DFT results

DFT-PBEsol gives Ni 3-atom cluster on α-cristobalite SiO2(101) with 4.9 F per square nanometre (lowest form found, unreacted with the surface) (remark: the same calculation in r2SCAN+rVV10 missed its lab check; an atom lies within the surface; rests on an intact structure that is metastable against reacting with the surface) an E_form per atom (vs. bulk metal) of 2.89 eV and an Eb = (E_slab + n E_atom − E_cluster/slab)/n of 2.57 eV.

PBEsol on rescaled r2SCAN geometries predicts that the V_Ru–F complex in ruthenium monosilicide (RuSi) (space group Pm-3m) (F next to 3 Si and 1 Ru, including the vacancy's formation, F taken from HF with release of H2, removed Ru referred to the pure element) (remark: not checked against measurements) has a solution energy without ZPE correction of 4.39 eV and a solution energy with zero-point vibrational energy (ZPVE) evaluated at the r2SCAN level of 4.32 eV.

PBEsol on HSE06 geometries gives a vacancy of Al in alpha-Al2O3 (space group R-3c) (charge -2, spin 1/2, about C1 symmetry, nucleus: Al with 6 O at 1.84 to 1.99 Å, 1.99 Å from the atom with the most spin) a ²⁷Al quadrupolar coupling constant of 3.32 MHz and a spin-up minus spin-down electron count in the atom's Voronoi cell of -0.004 electrons.

r2SCAN+rVV10 predicts that the band of the symmetric Si-C stretch of CH3 bonded to Ru and Si (mixed with the skeletal bend at Ru bonded to C, 9 Ru and Si; one mode per cell) at the reacting site before the step Cl* + SiMe3* → SiMe3Cl (earlier: SiMe3Cl dissociates at its bond to Cl) on Ru(0001) (clean) (1.0 nm² cell) has an average bond length for the stretching mode of 1.923 Å, a Cartesian spring constant between the bonded atoms along the internuclear axis of 9.4 eV/Å² and a contribution of the assigned motion to the band of 64 %.

LAK ΔSCF on r2SCAN geometries predicts that an In atom (with a share of the trapped electrons; neighbours O at 2.27, 2.30, 2.35, 2.44 and 2.51 Å; H at 2.03 Å; nearest metal Ga at 2.73 Å; 1.74 Å from the defect) at an O vacancy holding one H (charge -1; as H on metal; the missing O was bonded to 2 In and 1 Ga; nearest metals Ga at 1.7 Å, In at 1.8 Å, In at 2.2 Å, Ga at 3.3 Å and Zn at 3.5 Å) in InGaZnO4 (amorphous, quench rate = 3 K/ps) (remark: not checked against measurements; a learned potential made the glass; it may ionize in a larger cell; metals trap two of the electrons, and in HSE06 such forms are almost never as stable as charge +1; without the cell's charged background, about 0.2 eV higher per unit of positive charge) has an In 3d BE shift vs. mean In BE of the defect-free film of -0.21 eV.

scalar-relativistic r2SCAN gives an isolated pair of neutral C and Hf atoms (lowest electronic state found, relative to the separate atoms) (remark: not checked against measurements) an E_int at R = 0.5 Å of 656.0 eV, an E_int at R = 0.6 Å of 364.8 eV and an E_int at R = 0.7 Å of 208.5 eV.

r2SCAN on r2SCAN+rVV10 geometries gives the reaction Si-CH3 + HCl → Si-Cl + CH4 of one molecule with one Si-CH3 bond in hydrogenated amorphous silicon carbonitride (SiCN:H) with 39% H (modelled as Si36N22C28H54) (at one 1.87 Å bond picked as typical, with the attacked Si bonded to 4 C, and the leaving C to 3 H and 1 Si at angles of 111°, 111° and 112° to the bond) (remark: the same calculation in r2SCAN+rVV10 missed its lab check on reaction energies; the glass is a bond-switching model) a reaction energy E_rxn (w.r.t. the isolated molecule and bare glass, by-product outgassed, negative if downhill) of -1.33 eV.

r2SCAN+rVV10 gives a c-ZrO2 (111) slab in vacuum (Fm-3m, 5 cation layers) (in-plane lattice relaxed, with areas as cut, bare, held to its symmetry) (remark: not checked against measurements; keeps its phase only while its symmetry is held) a mean cation–O bond length for 3-coordinate O at the surface of 2.19 Å, an avg. Bader charge of surface O (CN = 3) of -1.34 e, a mean cation–O bond length for 4-coordinate O at the surface of 2.18 Å and an avg. Bader charge of surface O (CN = 4) of -1.35 e.

harmonic transition-state theory on rev-vdW-DF2 gives the reaction MoHCp(CO)3* → MoH(CO)3* + (Cp)* on Mo(110) (remark: this method missed its lab check on barriers; it probably has a faster way to split; only an estimate, as no saddle converged; further bonds break past the saddle) a log10 of the rate constant of the forward reaction in s⁻¹ at 200 °C of -12.4, a log10 of the rate constant of the forward reaction in s⁻¹ at 300 °C of -8.0, a log10 of the rate constant of the forward reaction in s⁻¹ at 400 °C of -4.9, a log10 of the backward rate constant in site⁻¹ s⁻¹ at 300 °C and unit coverages of -11.4 and a reactive sticking coefficient at 300 °C (log10) of 0.0.

r2SCAN+rVV10 gives the ligand transfer F* + HCl → Cl* + HF, which hands Cl to a top Mg atom (originally bonded to 5 F) on (110) MgF2 surface (1.58 nm² cell) a ΔZPE of adsorption before reaction of 0.05 eV.

DFT-PBEsol gives yttrium-doped wurtzite GaN (33.3% of cation sites) ((0001) film at +3% biaxial strain, one quasi-random Ga32Y16N48 cell) (remark: not checked against measurements) an ε⊥(0) relative to c at fixed strain of 13.31 and an ε∥(0) for E ∥ c at fixed strain of 18.13.

DFT (r2SCAN) gives a substitutional boron impurity in silicon-I (in its lowest form at each charge) a principal value of the isotropic elastic dipole tensor, P, for q = -1 and EF = E_VBM (positive = expansive) of -11.0 eV.

scalar-relativistic r2SCAN predicts that an isolated pair of neutral Fe and Ru atoms (lowest electronic state found) has an energy of the next electron configuration found above the lowest at 0.7 Å separation of 0.76 eV, an energy of the next electron configuration found above the lowest at 0.8 Å separation of 0.71 eV, an energy of the next electron configuration found above the lowest at 0.9 Å separation of 0.33 eV, an energy of the next electron configuration found above the lowest at 1 Å separation of 0.18 eV, an energy of the next electron configuration found above the lowest at 1.1 Å separation of 0.01 eV and an energy of the next electron configuration found above the lowest at 1.2 Å separation of 0.08 eV.

ωB97M-V/SMD//B3LYP-D4 with 12 explicit outer waters plus a DLPNO-CCSD(T) correction found without them gives the reaction [In(H2O)6]³⁺ + Br⁻ ⇌ [InBr(H2O)5]²⁺ + H2O in aqueous solution (remark: the same calculation in ωB97M-V/SMD missed its lab check; the method's mean absolute error on like measurements is 2.3 log units) a base-10 logarithm of the binding constant K at 25 °C of 4.3.

r2SCAN+rVV10 predicts that one Cr atom on a free-standing trigonal-prismatic (1H) MoS2 monolayer lacking one S atom in the upper face and the S atom directly beneath it (at the transition state for passing through) (remark: the top is a crossing of two electronic states) has an atom–sheet distance, measured from the sheet's mid-plane of 0.30 Å, a net Bader charge of Cr of 0.24 e, a Hirshfeld-partitioned spin magnetization on Cr of 0.64 μB, a M_tot of 0 μB, a shortest chromium–molybdenum distance of 2.04 Å and a shortest chromium–sulfur distance of 2.58 Å.

B3LYP-D4/C-PCM predicts that the second transition state in the aqueous cleavage of the Si-C bond of SiF3-CH3 (a cluster model of a low-k organosilicate) by HF (3 further explicit waters, etchant at 1 mol/L, associative path; at this point: Si-O forms, Si-C breaks and 2 H transfers) has an internuclear distance of the scissile Si–C bond to the leaving group of 2.028 Å, an imaginary frequency (absolute value) of 1007 cm-1, a r(Si–O, forming) of 3.032 Å and a forming bond–leaving group bond angle of 59 degrees.

scalar-relativistic PBE0 gives an isolated neutral Br–Bi atom pair (lowest electronic state found, classical scattering by the repulsive part of the potential, by centre-of-mass energy) (remark: not checked against measurements) a momentum-transfer cross section at 100 eV of 5.51 Å², a momentum-transfer cross section at 300 eV of 3.49 Å², a momentum-transfer cross section at 1000 eV of 1.98 Å² and a momentum-transfer cross section at 3000 eV of 1.08 Å².

CCSD(T)//ωB97X-D3(BJ) gives the gas-phase dissociation AlMe(AsH3) → Al(AsH3) + CH3 (remark: not checked against measurements) a dissociation energy at 0 K of 2.92 eV.

r2SCAN-D4//ωB97X-D3(BJ) predicts that the gas-phase reaction HfCpCl3 + Si(OH)(NH2)3 → Hf(OSi(NH2)3)Cl3 + CpH (second reactant: a molecular model of a silanol on nitride; surface modeled: silicon nitride) (remark: not checked against measurements; the new group bends back onto the metal, which a surface may not allow) has a ΔHr(T = 298 K) of -31.9 kJ mol⁻¹.

hybrid DFT (HSE06) gives titanium substituting for molybdenum in 3R-molybdenum disulfide (space group R3m) (remark: less sure for a partly filled d or f shell; this method missed its lab check) a (-/2-) CTL above the VBM of 0.59 eV and a (-/2-) CTL below the CBM of 0.75 eV.

optB88-vdW//r2SCAN+rVV10 predicts that the reaction Mo(cht)(CO)2* + H2 → MoH(cht)(CO)2* + H* (with that H on an atom that held the fragment) on amorphous Si3N4 with 4.3 NH2 and 4.3 NH per nm², carrying the product of Mo(cht)(CO)3 → Mo(cht)(CO)2* + CO (1.16 nm² cell) (remark: not checked against measurements; a lower path may exist; its edge-sharing tetrahedra may be unusually reactive; one patch of a glass that a learned potential made; the reference surface relaxed to a lower form; the slab has a lower form) has an energy of the transition state with respect to the separated reactants of 0.97 eV.

r2SCAN+rVV10 predicts that the removal of one surface atom as TiO2(g) on initially bare TiN(100), after adsorbing 8.4 O per nm² (0.71 nm² cell) (remark: not checked against measurements; a rebuilt layer, which a real surface needn't reach; an upper bound; the slab may be too thin) has an E_removal (easiest site found, any ligands from the surface) of 7.91 eV.

DFT (r2SCAN) predicts that silicon carbide (SiC) (space group F-43m) (in tension along [100], other stresses relaxed) has a true stress σ at a tensile strain of 1% of 3.55 GPa, a true stress σ at a tensile strain of 2.5% of 9.03 GPa, a true stress σ at a tensile strain of 5% of 18.5 GPa, a true stress σ at a tensile strain of 7.5% of 28.2 GPa, a true stress σ at a tensile strain of 10% of 38.0 GPa and a true stress σ at a tensile strain of 12.5% of 47.5 GPa.

HSE06 on r2SCAN geometries gives an O atom (of a hydroxyl; neighbours Zn at 2.00 Å (which has 4 O), Zn at 2.06 Å (4 O), In at 2.26 Å (5 O); H at 1.000 Å; 1.0 Å from the defect) at interstitial H (charge +1; as a hydroxyl; nearest metals Zn at 2.5 Å, In at 2.5 Å, Ga at 2.5 Å, Zn at 2.6 Å and In at 2.7 Å) in amorphous mixed oxide of indium, gallium and zinc in the atomic proportions 1:3:2 (remark: such values missed their lab check; a learned potential made the glass) a ¹⁷O quadrupole coupling C_Q (eQV_zz/h) of -2.81 MHz and an EFG tensor asymmetry of 0.84.

scalar-relativistic LDA gives an isolated neutral Ar–Ru atom pair (lowest electronic state found, relative to the separate atoms) (remark: not checked against measurements) an E_int at R = 3.25 Å of -0.088 eV.

hybrid DFT (HSE06) predicts that a pair made of hydrogen in an interstitial position and hydrogen in an interstitial position in monoclinic hafnium oxide (charge +1, spin 1/2, about C1 symmetry, nucleus: H with 1 O at 0.98 Å and 1 Hf at 2.37 Å, part of the defect, 3.11 Å from the atom with the most spin) (remark: this charge is never the stable one) has an A_iso(¹H) of 0.41 MHz, an electron–nuclear dipolar coupling A_dip of ¹H (A∥ = A_iso + 2A_dip) of 1.21 MHz and a spin-up minus spin-down electron count in the atom's Voronoi cell of 0.003 electrons.

optB88-vdW//rev-vdW-DF2 predicts that SiCl2SiCl3/CoSi2(111) (Si-terminated) (remark: the same calculation in rev-vdW-DF2 missed its lab check) has an energy of formation from HCl(g), SiH4(g) and H2(g) of -5.38 eV.

DFT (r2SCAN) predicts that Cu on the Al site at the coincidence interface between Al3Sc(111) and O-terminated α-quartz SiO2(0001) (substituting for Al 1.5 Å from the interface plane, one solute atom per 0.87 nm², matched at 3:4 surface cells, rotated by 30°, SiO2 strained by 1.7% and 1.7%) (remark: not checked against measurements; an idealized interface, with no sites tried inside the SiO2; the partner has distorted; a lower structure may exist; the solute relaxes over 1 Å off that site) has an E_seg vs. substitutional solute in bulk Al3Sc (E_seg < 0: segregation favored) of -0.89 eV.

transition-state theory on rev-vdW-DF2//r2SCAN+rVV10 gives the reaction HfCp2Me2 → Hf(C5H5)2Me* + Me* (HfCp2Me2 = bis(cyclopentadienyl)dimethylhafnium) at a full inhibitor layer of pyridine (bound by pyridine → C5H4N* + ½ H2; 4.7 per nm²), less one molecule per cell, on bare W(110) slab (1.48 nm² cell, gas at 10 Pa) (remark: not checked against measurements; a product has no bond to the surface, and might desorb; an unconfirmed saddle; the product can fall back, so it assumes a further step that takes 1 s; with estimated vibrations) a log10 of net reaction events per site per second at 150 °C, disregarding competing reactions of -19.1, a log10 of net reaction events per site per second at 250 °C, disregarding competing reactions of -18.6 and a log10 of net reaction events per site per second at 350 °C, disregarding competing reactions of -18.2.

r2SCAN+rVV10 predicts that a short-circuited Al(111)/wurtzite Al0.67Sc0.33N(0001)/Al(111) capacitor (8 cation planes thick, ordered alloy with zigzag chains of the rarer cation, fcc Al strained to fit the film, abrupt single-domain model, with 1/3 F added for each outermost cation at its top interface, polarized away from the top interface) (remark: not checked against measurements; an electrode reconstructed; an electrode reconstructed in the reference capacitor) has a Φn(top interface) − Φn(stoichiometric top interface) of 0.73 eV.

harmonic transition-state theory on RPBE//rev-vdW-DF2 predicts that CH2CHCH2(a) → CH2CHCH(a) + H(a) on the Ni(111) facet has a log10 of the rate constant of the forward reaction in s⁻¹ at 200 °C of 7.5, a log10 of the rate constant of the forward reaction in s⁻¹ at 300 °C of 8.5, a log10 of the rate constant of the forward reaction in s⁻¹ at 400 °C of 9.2 and a log10 of the backward rate constant in site⁻¹ s⁻¹ at 300 °C and unit coverages of 8.5.

B2GP-PLYP-D3(BJ)//ωB97X-D3(BJ) predicts that the gas-phase dissociative electron attachment e⁻ + AsHMe → AsMe + H⁻ (remark: not checked against measurements) has a thermodynamic energy threshold E_thr at 0 K of 2.30 eV.